First-principles data

InAlN2 [P3m1, #156], (11-20) facet, 4.9 Å thick film by LDA -> surface energy 1.85 J m⁻²
Ga2AlSb3 [P3m1, #156], (11-20) facet, 6.6 Å thick film by GGA-PBE -> surface energy 0.50 J m⁻²
SnGeSe2 [R3m, #160], (11-20) facet, 6.2 Å thick film by GGA-PBE -> surface energy 0.30 J m⁻²
KAgSiO3 [C2/c, #15], (001) facet, 5.0 Å thick film by MACE-MPA-0 (machine-learned potential) -> surface energy 0.03 J m⁻²
HfSnS4 [P2_1, #4], (100) facet, 18.6 Å thick film by PET-OMAD-S (machine-learned potential) -> surface energy 0.50 J m⁻²
Ni2InSb [Pmn21], (010) surface, 12.2 Å film by GGA-PBEsol -> surface energy 1.23 J m⁻²
Li3As [Pm-3m], (111) surface, 6.8 Å film by RPBE (remark: doubtful: it includes the strain energy of another functional's geometry) -> surface energy 0.37 J m⁻²
CoPtNi [I4mm], (110) surface, 3.7 Å film by PET-OMat-S (machine-learned potential) -> surface energy 2.16 J m⁻²
rock-salt yttrium antimonide, (001) facet, 15.5 Å thick film by revPBE (remark: doubtful: it includes the strain energy of another functional's geometry) -> surface energy 0.46 J m⁻²
CdZnSeTe [R3m, #160], (11-20) facet, 4.4 Å thick film by WC -> surface energy 0.33 J m⁻²
WMo [Imma, #74], (001) facet, 18.0 Å thick film by PET-OMat-S (machine-learned potential) -> surface energy 2.99 J m⁻²
NiAg [R-3m, #166], (10-10) facet, 3.9 Å thick film by EAM (force field) -> surface energy 1.25 J m⁻²
wurtzite aluminum arsenide, (11-20) facet, 10.0 Å thick film by MACE-MPA-0+D3(BJ) (machine-learned potential) -> surface energy 0.83 J m⁻²
HfTiN2 [C2/m, #12], (010) facet, 4.6 Å thick film by LDA (remark: doubtful: it includes the strain energy of another functional's geometry) -> surface energy 3.45 J m⁻²
PdNiSi2 [Pmc2_1, #26], (010) facet, 17.5 Å thick film by GGA-PBE (remark: doubtful: it includes the strain energy of another functional's geometry) -> surface energy 1.71 J m⁻²
wurtzite aluminum phosphide [P6_3mc, #186], (10-10) facet, 6.7 Å thick film by GGA-PBEsol -> surface energy 0.85 J m⁻²